Simulation summary

Within rev-vdW-DF2, SiH2CH3 on N(CH3)2-covered, Si-terminated TaSi2(10-12) (N(CH3)2 coverage 3.9 nm⁻²) (1.53 nm² surface supercell) (remark: the surface itself rearranges) is found to have a net Bader charge on the adsorbate of -0.49 e, a work function change on adsorption of -0.11 eV and a highest harmonic wavenumber of the adsorbate of 3040 cm-1.
COOH adsorbed on Ti5Si3(0001) exposing both Si and Ti atoms was studied in rev-vdW-DF2 (remark: the program warned about an electronic state), where its net Bader charge on the adsorbate equals -1.50 e, its work function change on adsorption (one adsorbate per 1.44 nm²) equals -0.14 eV and its highest harmonic wavenumber of the adsorbate equals 3639 cm-1.